First-principles data

compound & space group & system & functional & remark & result \\
\hline
4H-SiC & P63mc & Rh_C, 4H polytype, quasi-cubic (k) C site, charge +1, no free-carrier scattering, 1e20 defects/cm³, averaged over directions & PBEsol (partly with r2SCAN force constants) + T-matrix and Boltzmann transport & the same calculation in r2SCAN missed its lab check on dopants that give free carriers; from a small supercell, whose images affect the defect strongly & phonon thermal conductivity at 300 K with the defect's mass mismatch but unchanged force constants 159 W/(m·K) \\
α-Al2O3 & - & Sn_Al, charge -1, no free-carrier scattering, averaged over directions & PBEsol (partly with r2SCAN force constants) + T-matrix and Boltzmann transport & the same calculation in r2SCAN missed its lab check on dopants that give free carriers; the defect's scattering is probably a little low; may not be converged in the phonon mesh & phononic thermal conductivity at 300 K with 1 × 10¹⁷ defects per cubic centimeter 36.4 W/(m·K); lattice component of the thermal conductivity at 300 K with 1 × 10¹⁸ defects per cm³ 36.1 W/(m·K); phonon contribution to the thermal conductivity at 300 K with 1 × 10¹⁹ defects per cm³ 33.9 W/(m·K); 300 K lattice thermal conductivity at a defect density of 1E20 cm-3 24.8 W/(m·K); phonon heat conductivity for 1 × 10²¹ defects per cubic centimeter at 300 K 11.2 W/(m·K) \\
GaInZnO4 & R3m & La_Ga, ordered model, neutral, 1e20 defects/cm³ & HSE06 (partly with r2SCAN force constants) + T-matrix and Boltzmann transport & the same calculation in r2SCAN missed its lab check; the real, disordered material conducts heat much less well & lattice thermal conductivity perpendicular to the c axis at 300 K 20.7 W/(m·K); c-axis lattice thermal conductivity κ_L at 300 K 15.9 W/(m·K) \\
zinc-blende InAs & F-43m & vacancy on As's site, charge +3, no free-carrier scattering & HSE06 (partly with r2SCAN force constants) + T-matrix and Boltzmann transport & the same calculation in r2SCAN missed its lab check on dopants that give free carriers; the defect's scattering is probably a little low; a lower structure may have been missed; this charge state may not be the stable one & phononic thermal conductivity at 300 K with 1 × 10¹⁷ defects per cubic centimeter 27.1 W/(m·K); lattice component of the thermal conductivity at 300 K with 1 × 10¹⁸ defects per cm³ 25.7 W/(m·K); phonon contribution to the thermal conductivity at 300 K with 1 × 10¹⁹ defects per cm³ 19.1 W/(m·K); 300 K lattice thermal conductivity at a defect density of 1E20 cm-3 9.29 W/(m·K); phonon heat conductivity for 1 × 10²¹ defects per cubic centimeter at 300 K 3.56 W/(m·K) \\
cubic In2O3 & - & Cl_O, charge +1, no free-carrier scattering, 1e20 defects/cm³ & HSE06 (partly with r2SCAN force constants) + T-matrix and Boltzmann transport & the same calculation in r2SCAN missed its lab check on dopants that give free carriers; the defect's scattering is probably a little low & κ_L (300 K, boundary MFP 20 nm) 3.50 W/(m·K); κ_L (300 K, boundary MFP 100 nm) 5.63 W/(m·K); κ_L (300 K, boundary MFP 1000 nm) 9.29 W/(m·K) \\
zinc-blende GeSi & F-43m & Mg on Si's site, ordered model, charge -2, no free-carrier scattering & PBEsol (partly with r2SCAN force constants) + T-matrix and Boltzmann transport & the same calculation in r2SCAN missed its lab check on dopants that give free carriers; the change in the bonds probably reaches beyond the atoms calculated; the real, disordered material conducts heat much less well & phononic thermal conductivity at 300 K with 1 × 10¹⁷ defects per cubic centimeter 108 W/(m·K); lattice component of the thermal conductivity at 300 K with 1 × 10¹⁸ defects per cm³ 102 W/(m·K); phonon contribution to the thermal conductivity at 300 K with 1 × 10¹⁹ defects per cm³ 79.3 W/(m·K); 300 K lattice thermal conductivity at a defect density of 1E20 cm-3 42.1 W/(m·K); phonon heat conductivity for 1 × 10²¹ defects per cubic centimeter at 300 K 16.1 W/(m·K) \\
beta-Si3N4 & P63/m & Ta on Si's site, charge +1, no free-carrier scattering, 1e20 defects/cm³, averaged over directions & PBEsol (partly with r2SCAN force constants) + T-matrix and Boltzmann transport & the same calculation in r2SCAN missed its lab check on dopants that give free carriers; the defect's scattering is probably a little low; this method makes the pure crystal's conductivity far too high & lattice thermal conductivity κ_L at 300 K including only the force-constant perturbation of the defect 94.9 W/(m·K) \\
monoclinic ZrO2 & P21/c & In_Zr, charge -1, no free-carrier scattering, 1e20 defects/cm³, averaged over directions & PBEsol (partly with r2SCAN force constants) + T-matrix and Boltzmann transport & the same calculation in r2SCAN missed its lab check on dopants that give free carriers; the defect's scattering is probably a little low; the host's anharmonic force constants fit less well than usual & lattice thermal conductivity κ_L at 300 K including only the force-constant perturbation of the defect 10.2 W/(m·K) \\